Simulation summary

InGa7Sb8 [Cm, No. 8], close dopant pair
functional: r2SCANh
calculated largest eigenvalue gap in the neighborhood of the Fermi level: 0.491 eV
calculated gap between the highest occupied and lowest unoccupied levels: 0.491 eV

W, (110)-cut slab, about 11 Å thick, with niobium in place of the outermost tungsten
functional: DFT-PBE
mean distance to the closest neighbouring atom: 2.752 Å
thickness t measured between outermost atomic centres: 9.060 Å
substituent–host NN distance in the slab: 2.787 Å

Ga3As2Sb (010) [Imm2, No. 44], 18.8 Å thin film
functional: DFT (LDA)
ionization potential (IP): 4.7 eV

MgCdAl4O8 [F-43m, No. 216]
functional: MACE-MPA-0+D3(BJ) (machine-learned potential)
shear modulus (VRH average): 74.89 GPa
Hill Young's modulus E_H: 198.2 GPa
elastic stiffness constant C11: 239.9 GPa
elastic stiffness constant C12: 160.0 GPa
elastic stiffness constant C44: 113.9 GPa
maximum zone-centre phonon frequency ω_max of the modelled cell: 813.9 cm-1